First-principles data

Sc3Cu2AgSe6 (scandium copper silver selenide) [P-31m, No. 162] by r²SCANh (remark: doubtful: it includes the strain energy of another functional's geometry) => energy of mixing from ScCuSe2 and ScAgSe2 in the P-3m1 structure 17.92 meV/atom